First-principles data

Within PBEsol on HSE06 geometries, Pt on Al's site in wurtzite AlN in P63mc (charge +1, spin 1, about C3v symmetry, nucleus: Pt with 4 N at 2.03 to 2.05 Å, part of the defect and with the most spin) (remark: transition-metal guests' couplings missed their lab check; much of the isotropic part may be the PAW potential's error; the orbital term is left out, and may be large) is found to have an isotropic hyperfine interaction a_iso with platinum-195 of -535 MHz.